Simulation summary

Formula & Space group & System & Method & Average volume per atom [Å³ per atom] \\
\hline
orthorhombic Au3Ag2Zn & Cmmm & -1% [100] uniaxial strain & PET-MAD-S 1.6 (machine-learned potential) & 17.0 \\
D022 zirconium trialuminide & - & - & SevenNet-0 (machine-learned potential) & 17.7 \\